First-principles data

According to DFT (r2SCAN), orthorhombic CdZn<sub>4</sub>O<sub>5</sub> (cadmium zinc oxide) (Immm, #71) has a cell length a of 3.065 angstrom, a b-axis lattice constant of 4.433 angstrom, a c-axis length of 15.47 angstrom, a mass density of 7.174 g/cm³, an average nearest-neighbor distance ⟨d<sub>NN</sub>⟩ of 2.118 angstrom and a minimum first-shell coordination distance d<sub>min</sub> of Cd of 2.217 angstrom. According to hybrid DFT (HSE06), hexagonal Mn<sub>5</sub>Ta intermetallic (P-62m, #189) has a computed E<sub>gap</sub> of 0.0 eV. At the hybrid DFT (HSE06) level, trigonal Al<sub>2</sub>Ga<sub>2</sub>PAs<sub>3</sub> (P3m1, #156) (-1% [0001] uniaxial strain) shows a cell length a of 3.979 angstrom, a c-axis length of 12.93 angstrom, a mass density of 4.207 g/cm³, an average nearest-neighbor distance ⟨d<sub>NN</sub>⟩ of 2.420 angstrom, a minimum first-shell coordination distance d<sub>min</sub> of P of 2.370 angstrom and a distance from P to its farthest first-shell neighbor of 2.407 angstrom. According to DFT (PBEsol), hexagonal Hf<sub>4</sub>C<sub>2</sub>TeSe (P-6m2, #187) has an electronic DOS in a window of about ±0.2 eV centered on the Fermi energy of 0.193 states/eV per atom, a G<sub>H</sub> of 115.2 GPa, a Hill-averaged Young's modulus of 280.0 GPa, an elastic stiffness constant C<sub>11</sub> of 294.5 GPa, an elastic stiffness constant C<sub>12</sub> of 82.51 GPa and an elastic stiffness constant C<sub>13</sub> of 102.7 GPa. At the DFT (r2SCAN) level, monoclinic Co<sub>2</sub>Al<sub>3</sub>Ni<sub>3</sub> intermetallic (Pm, #6) shows an electronic DOS in a window of about ±0.2 eV centered on the Fermi energy of 0.513 states/eV per atom, a spin polarization around the Fermi energy of -26.28 % and a largest atomic spin magnetic moment of 1.318 Bohr magnetons. At the DFT (r2SCAN) level, orthorhombic Na<sub>3</sub>LiS<sub>4</sub> (sodium lithium sulfide) (Amm2, #38) shows a computed E<sub>g</sub>^dir of 2.258 eV. At the hybrid DFT (HSE06) level, In6GaP7 (R3) shows a computed E<sub>g</sub>^dir of 1.563 eV and a reciprocal of the direction-averaged inverse hole effective mass of 0.191 m₀. At the hybrid DFT (HSE06) level, Al8Te3Se (Amm2) shows a computed E<sub>gap</sub> of 0.0 eV. At the hybrid DFT (HSE06) level, rhombohedral Hf<sub>2</sub>V<sub>3</sub>Rh intermetallic (R-3m, #166) shows an electronic DOS in a window of about ±0.2 eV centered on the Fermi energy of 0.281 states/eV per atom, a G<sub>H</sub> of 82.04 GPa, a Hill-averaged Young's modulus of 215.3 GPa, an elastic stiffness constant C<sub>11</sub> of 281.1 GPa, an elastic stiffness constant C<sub>12</sub> of 128.3 GPa and an elastic stiffness constant C<sub>13</sub> of 148.1 GPa. At the DFT (PBEsol) level, tetragonal MnMo intermetallic (P4/nmm, #129) (remark: not the ground state) shows a ΔE<sub>f</sub> of 0.1 eV per atom. At the vdW-DF3-opt1 level, LiIrSn2O6 (R3) (on the lattice of LiIrPb2O6) shows an electronic DOS in a window of about ±0.2 eV centered on the Fermi energy of 0.439 states/eV per atom. At the rev-vdW-DF2 level, monoclinic SnPt<sub>2</sub>O<sub>6</sub> (tin platinum oxide) (C2/m, #12) (remark: without LO-TO splitting) shows a highest phonon wavenumber at q = 0 (without LO–TO splitting) of 575 cm^-1. According to EAM (force field), tetragonal Ti<sub>2</sub>FeNi<sub>9</sub> intermetallic (P4/mmm, #123) has a volume per atom of 12 Å³/atom. At the DFT (PBEsol) level, orthorhombic IrCo<sub>2</sub>RuSi<sub>4</sub> (iridium cobalt ruthenium silicide) (Pmmm, #47) shows an electronic DOS in a window of about ±0.2 eV centered on the Fermi energy of 0.632 states/eV per atom. According to PET-MAD-S 1.6 (machine-learned potential), rhombohedral Al<sub>2</sub>In<sub>6</sub>Sb<sub>3</sub>As<sub>5</sub> (R3m, #160) has a ΔE<sub>f</sub> of -0.3 eV per atom. At the r²SCAN+SOC level, W2CrMn (Fm-3m) (on the lattice of Nb2CrMn) shows a net magnetic moment μ of 0.5 μB per atom.